Calculated properties

B3P2Sb in P3m1 by revTPSS (remark: doubtful: the gap is so narrow that the bands may be crossed or inverted) → computed band gap 0.1 eV
SiO$_2$ in P6$_3$22, No. 182, sheared by +3.38% between the [11$\bar{2}$0] and [1$\bar{1}$00] axes by r²SCAN → computed band gap 6.2 eV; vs measured: unstrained SiO2 (quartz, P3121): band gap 9.0 eV (approximate)
W$_2$ZnSi$_3$ in P4mm, No. 99 by HSE03 → computed band gap 0.0 eV
CaRuN in P4$_2$/mmc, No. 131 by HISS → computed band gap 0.0 eV